Compound  Case  Method  Length of the breaking C-H bond in the transition state [Å]  Magnitude of the imaginary frequency at the transition state in the rigid-slab approximation [cm⁻¹]  net adsorbate charge at the transition state from Bader analysis [e]  Change in forward activation energy on including zero-point energy [eV]
reaction cyclo[C(CH(CH3)2)CHCH2C(CH3)CHCH]* → cymene* + H* on Ru(0001)  cymene: p-cymene  rev-vdW-DF2  1.55  918  -0.37  -0.15